{"compound": "Al(CH₃)F* dissociation into AlF* and CH₃* on the Al/Co-terminated CoAl(110) surface", "method": "rev-vdW-DF2", "remark": "this method missed its lab check", "energy barrier for the surface reaction from the adsorbed initial state [eV]": 0.25}
{"compound": "non-crystalline Ga₂O₃", "system": "Ga atom (neighbours O at 1.84, 1.98, 1.98 and 2.01 Å; H at 1.60 Å; nearest metal Ga at 2.92 Å; 1.6 Å from the defect) at an O vacancy holding two H (charge 0; as two H on metals; the missing O was bonded to 3 Ga; nearest metals Ga at 1.6 Å, Ga at 1.8 Å, Ga at 2.7 Å, Ga at 2.8 Å and Ga at 3.4 Å)", "method": "r2SCAN meta-GGA", "remark": "such values missed their lab check; a learned potential made the glass", "nuclear quadrupole coupling constant C_Q of ⁷¹Ga [MHz]": 4.6, "electric field gradient asymmetry parameter": 0.71}
{"compound": "TaRh2", "space_group": "Pnma", "system": "r2SCAN structure, axes b < a < c", "method": "r2SCAN with spin–orbit coupling", "specific Sharvin conductance, (111) plane [×10¹⁵ S/m²]": 0.281}
{"compound": "ZrO₂ in the polar orthorhombic Pca2_1 phase", "system": "(011) film, biaxial in-plane strain of -3%", "method": "r2SCAN meta-GGA", "remark": "not checked against measurements", "a lattice parameter [Å]": 5.127, "unit-cell parameter b [Å]": 5.085, "lattice parameter c [Å]": 5.086}
{"compound": "amorphous WO3 with 4.1 OH per nm² (a model of tungsten's native oxide)", "system": "bis(cyclopentadienyl)dihydridomolybdenum adsorbed, 1.46 nm² cell, gas at 10 Pa", "method": "transition-state theory on optB88-vdW//r2SCAN+rVV10", "remark": "not checked against measurements; one patch of a glass that a learned potential made", "log₁₀ of the equilibrium fractional surface coverage of the undissociated molecule at 250 °C, reactions excluded": -0.6}
{"compound": "α-cristobalite SiO2(101) with 4.9 single silanols per nm²", "system": "O atom (in H5HfO3Si; bonded to Si and Hf) of the adsorbed product of the step Hf-O-H* + SiH3(NiPr2) → Hf-O-SiH3* + HNiPr2 (earlier: HfCl4 binds at O-H and loses Cl as HCl, then H2O replaces the grafted group's Cl with OH, releasing HCl (three times)), coverage 0.61 per nm²", "method": "r2SCAN on r2SCAN+rVV10 geometries", "remark": "the product may have lower forms", "Bader effective charge of oxygen in the ground state [e]": -1.46, "final-state partial charge on O from Bader analysis, including the charge of the core hole [e]": -0.83, "Bader electrons gained by the adsorbate upon core-hole creation (overestimates the charge transfer)": 0.14}
{"compound": "extra H atom at an interstitial site near the amorphous ZrO₂/amorphous Al₂O₃ interface", "system": "d = 2.2 Å from interface 1 into a-Al₂O₃, bonding: 1 O (q = +1), 1 Al (q = -1), E_F = VBM of a-ZrO₂, reference: molecular H₂", "method": "HISS", "remark": "one site in one model; not checked against measurements", "E_form(q = +1) [eV]": -4.27, "E_form(q = -1) [eV]": 4.95}
{"compound": "surface step CH₃CH* + O* → CH₃C* + OH* on the (321) face of molybdenum", "method": "rev-vdW-DF2", "TS C···H distance (bond cleavage) [Å]": 1.42, "length of the forming H-O bond in the transition state [Å]": 1.24, "ν_imag of the transition state (magnitude, slab frozen) [cm-1]": 1461, "net adsorbate charge at the transition state from Bader analysis [e]": -1.63, "zero-point energy correction to the forward activation energy [eV]": -0.13}
{"compound": "Ir-for-W substitution in amorphous W₄N", "system": "arithmetic mean over sites", "method": "PBEsol on r2SCAN geometries", "remark": "not checked against measurements; a learned potential made the glass", "ΔE_sub, reference: bulk Ir, bulk W [eV]": -0.40}
{"compound": "amorphous In-Ga-Zn oxide (In:Ga:Zn = 3:1:1)", "system": "Ga atom (neighbours O at 1.82, 1.83, 1.86 and 1.94 Å; nearest metal In at 2.91 Å; 2.67 Å from the defect) at interstitial H (charge +1; as a hydroxyl; nearest metals Zn at 2.4 Å, In at 2.6 Å, Ga at 2.7 Å, In at 3.1 Å and In at 3.1 Å)", "method": "r2SCAN meta-GGA", "remark": "not checked against measurements; a learned potential made the glass; without the cell's charged background, about 0.2 eV higher per unit of positive charge; with the core hole its sign may differ", "initial-state Ga 1s core-level binding energy shift relative to the Ga average in the defect-free film [eV]": 0.24, "initial-state contribution to the Ga 1s binding energy shift, referenced to the same atom with no defect present [eV]": 0.32}
{"compound": "gas-phase DI channel e⁻ + SiH₂ClI → 2e⁻ + SiHClI⁺ + H", "method": "B2GP-PLYP-D3(BJ)//ωB97X-D3(BJ)", "remark": "not checked against measurements", "thermochemical threshold at 0 K [eV]": 11.20}
{"compound": "indium arsenide (InAs)", "space_group": "F4̄3m, No. 216", "system": "Ga_In at the ISF on the (111) plane, net charge 0, measured from its energy on the bulk site", "method": "r2SCAN (VASP)", "remark": "not checked against measurements", "site energy at 0.4 Å from the fault center toward the cation face (hexagonal stacking) [eV]": 0.020, "segregation energy E_seg (negative if favourable) in locally hexagonal stacking, 3.1 Å from the fault centre on the anion-face side [eV]": 0.019, "relative energy of the site with local cubic stacking 4.0 Å from the fault midplane on the cation-face side [eV]": 0.002, "relative energy of the site with local cubic stacking 11.1 Å from the fault midplane on the cation-face side [eV]": 0.000}
{"compound": "the reaction SiClF2* → SiF2* + Cl* on Si-terminated NbSi2(10-12)", "method": "RPBE//rev-vdW-DF2", "remark": "not checked against measurements", "reaction energy with each species adsorbed separately [eV]": -0.31}
{"compound": "a free-standing (112) film of 8 cation layers cut from tetragonal (P42/nmc) HfO2", "system": "indexed on a 3.6 × 3.6 × 5.2 Å cell, with 1 H2O taken up on each face per 36 Å² cell", "method": "r2SCAN on r2SCAN+rVV10 geometries", "remark": "not checked against measurements", "energy of the uncleaved crystal above the bulk monoclinic phase (space group P21/c) [meV per cation]": 147.5}
{"compound": "one F atom replacing one O atom in amorphous In-Ga-Zn oxide (In:Ga:Zn atomic ratio 4:1:1)", "system": "n-type limit (E_F at the CBM), chemical potentials set by ½F₂ and ½O₂, original first shell of the O site: Ga at 1.98 Å, In at 2.11, 2.23 and 2.43 Å", "method": "HSE06 hybrid DFT", "remark": "a learned potential made the glass; not checked against measurements; one site in one model; includes a lasting rearrangement of the glass", "E_form, charge state -1 [eV]": 0.50}
{"compound": "PH(a) → H(a) + P(a) dissociation step on the Al/Ir-terminated IrAl(110) facet", "method": "r2SCAN+rVV10//rev-vdW-DF2", "remark": "not checked against measurements", "reaction energy with each species adsorbed separately [eV]": -0.58}
{"compound": "wurtzite GaN", "space_group": "P63mc", "system": "P on N's site, net spin 1 μB at charge +1 and 0 μB at charge 0", "method": "DD-r2SCAN", "remark": "from an extrapolated curve; such values missed their lab check", "ΔE_rel at q = +1, initial geometry q = 0 [eV]": 0.33, "Huang–Rhys factor in charge state +1, starting from the geometry of charge state 0": 7.3}
{"compound": "amorphous In-Ga-Zn-O (In:Ga:Zn = 2:1:2)", "system": "In atom (bonded to 5 O and 1 H; to 6 O without the defect; 2.18 Å from the defect) at an O vacancy holding one H (charge +1; as H on metal; the missing O was bonded to 1 In, 1 Ga and 1 Zn; nearest metals Ga at 1.8 Å, Zn at 1.9 Å, In at 2.2 Å, In at 3.5 Å and Ga at 3.5 Å)", "method": "LAK on r2SCAN geometries", "remark": "such values missed their lab check, which had only other elements; a learned potential made the glass", "¹¹⁵In NMR quadrupolar coupling parameter C_Q [MHz]": -238}
{"compound": "a-InGaZnO₄ at a low density of 5.53 g/cm³", "system": "O atom (bonded to 1 In and 2 Ga; 2.95 Å from the defect) at interstitial H (charge -1; as H on metal; nearest metals Ga at 1.6 Å, Zn at 1.7 Å, Ga at 3.1 Å, Ga at 3.1 Å and Ga at 3.1 Å)", "method": "r2SCAN meta-GGA", "remark": "such values missed their lab check; a learned potential made the glass; usually not the lowest form at this charge", "C_Q(¹⁷O) [MHz]": 5.90, "electric field gradient asymmetry parameter": 0.10}
{"compound": "Sc₂RuIn", "space_group": "P4/mmm, No. 123", "system": "relaxed using the r2SCAN functional", "method": "LAK", "ρλ along the a axis at constant λ [×10⁻¹⁶ Ω m²]": 24.1, "(ρ₀λ)_c, constant mean free path [×10⁻¹⁶ Ω m²]": 12.9, "resistivity-mean free path product ρλ in the constant-λ approximation (from the orientationally averaged conductivity) [×10⁻¹⁶ Ω m²]": 18.7}
{"compound": "Rh(cyclo[C(CHCH3)CHCHCHCH]) adsorbed on Rh(111)", "method": "optB88-vdW//rev-vdW-DF2", "remark": "the same calculation in rev-vdW-DF2 missed its lab check", "ΔE_f (vs. Rh(s), CH₄(g), H₂(g)) [eV]": 6.26}
{"compound": "CH₃NCH₂(ads) → CH₃NCH(ads) + H(ads) on Si-terminated C54-phase TiSi₂(111)", "method": "rev-vdW-DF2", "TS C···H distance (bond cleavage) [Å]": 1.67, "ν_imag of the transition state (magnitude, slab frozen) [cm-1]": 894, "net adsorbate charge at the transition state from Bader analysis [e]": -1.61, "zero-point energy correction to the forward activation energy [eV]": -0.16}
{"compound": "NbAu₂", "space_group": "P6/mmm, No. 191", "method": "r2SCAN with spin–orbit coupling", "remark": "not checked against measurements; the lattice has imaginary phonons at 295 K in one or more functionals", "ħ²ω_p² (Drude, E ∥ a) [eV²]": 8.79, "(ħω_p,c)² [eV²]": 47.2}
{"compound": "bare W(110) surface", "system": "reaction Ru(acac)2(CO)2 → C12H13O6Ru* + H* (by C-H scission; Ru(acac)2(CO)2 = bis(acetylacetonato)dicarbonylruthenium), surface cell area 1.48 nm², p = 10 Pa", "method": "transition-state theory on rev-vdW-DF2//r2SCAN+rVV10", "remark": "this method missed its lab check on sticking probabilities; a lower path may exist; assumes that the H is carried off; crowded by its periodic images; the adsorbed molecule has a nearly broken bond", "log10 of the net turnover frequency in s⁻¹ at 150 °C, neglecting competing reactions": -4.7, "log10 of the net turnover frequency in s⁻¹ at 250 °C, neglecting competing reactions": -1.2, "log10 of the net turnover frequency in s⁻¹ at 350 °C, neglecting competing reactions": 1.1, "log10 of the net turnover frequency in s⁻¹ at 450 °C, neglecting competing reactions": 2.8}